Computed values

crystal	space group	system	functional	remark	result	experiment
barium diselenide (BaSe2)	No. 140	temperature: 600, bands: hse06, carriers: electrons, doping: 19	perturbation theory (r2SCAN)	-	electronic permittivity, as AMSET was given it 5.9	-
Bi6UO12	No. 148	-	r2SCAN meta-GGA	-	density 8.96 g/cm³; cohesive energy 4.55 eV/atom	-
Cu2AuNbTe4	No. 111	carriers: holes	a model fitted to full electron-phonon transport (PBEsol, on bands fitted to HSE06's, with spin-orbit coupling)	-	best power factor with holes, as a mean over directions, by a model fitted to full matrix elements 34 μW/(cm K²)	-
CdBi2O	No. 53	wavelength: 1550, thickness: 10	r2SCAN meta-GGA	-	yellowness b* -1; chroma C* 1; share of sunlight that a flat surface absorbs 27 %; transmittance of daylight through a film 10 nm thick 19 %; width of the hyperbolic range of photon energy 0.00 eV; contrast of the reflectance between polarisations at 1550 nm 20 points	-
Li17Mg5Pd7Ge7Te4	No. 160	-	r2SCAN+rVV10	-	ratio of the second-greatest to the greatest of the three principal plasma energies 1; share of sunlight that a flat surface absorbs 50 %; transmittance of daylight through a film 10 nm thick 72 %; plasmonic quality −ε1/ε2 at 633 nm 0.00; reflectance at 633 nm 15 %; contrast of the reflectance between polarisations at 633 nm 5 points	-
(NO)(PF6)	Pa-3	-	r2SCAN+rVV10	-	net moment 0.00 μB per atom	-
lutetium tungstate (Lu2W3O12)	No. 32	-	r2SCANh	-	electronic permittivity 3.09; lowest optical vibration at Γ 40 cm⁻¹; highest vibration at Γ, with the longitudinal shift 1035 cm⁻¹	-
stannous telluride (SnTe)	No. 62	-	HSE06, on the structure from r2SCAN+rVV10, of the electrons alone, at long wavelengths	-	birefringence in HSE06 0.682; refractive index in HSE06 4.387	SnTe (rock salt, Fm-3m): refractive index = 6.5 (300 K)
InTi5N4	No. 194	-	r2SCAN meta-GGA	the magnetic order is undecided	net moment 0.05 μB per atom	-
MgAlSiP3	No. 8	-	r2SCAN meta-GGA	-	net moment 0.00 μB per atom	-
PaNi2Ge2	I4/mmm	-	r2SCAN, intrinsic part, bands filled at 300 K	-	spin Hall conductivity in r2SCAN 143 ħ/e S/cm; spin Hall conductivity in r2SCAN with the spin along its own flow 64 ħ/e S/cm	-
Cd2SeS	Pna21	wavelength: 405, thickness: 500, diameter: 20, bias: 1.2, gap: HSE06, bands: semilocal	HSE06, with r2SCAN's spin-orbit correction	-	calculated band gap in the photodiode 1.82 eV	-